Computed values

When Al₆N₅P in Cm, No. 8 is calculated with LDA, the calculated Eg (direct) is 0.723 eV.
We ran r2SCAN on Ga₂Ca₅As₆ in Pbam, No. 55 (1 GPa) and found that its calculated Eg (direct) is 0.382 eV.
When wurtzite aluminium nitride in P6₃mc, No. 186 (under biaxial strain of -2.4% in the (0001) plane) is calculated with HSE06, the calculated Eg (direct) is 6.149 eV. As measured, unstrained AlN (adamantine, P63mc) has a band gap of 6.2 eV (300 K).
We ran HSE06@PBE on ordered Mg₀.₇₅Cd₀.₁₂₅Zn₀.₁₂₅O in P4/mmm, No. 123 (under biaxial strain of +0.75% in the (001) plane) and found that its calculated Eg (direct) is 4.406 eV.